Computed values

Compound; Space group; System; Method; Remark; Theoretical smallest direct gap [eV]
PtSnTi2Se8; C2/m; freestanding sheet, layer number N = 1; rVV10; doubtful: the gap is so narrow that the bands may be crossed or inverted; 0.350
ScGaN2; R-3m; (10-10) surface, 5.4 Å film; sX-LDA; -; 1.479
ZrLu2O5; Cmcm; -; mBEEF; -; 5.158
LiC2HO2; P-1; (010) surface, 14.1 Å film; r2SCAN; -; 3.478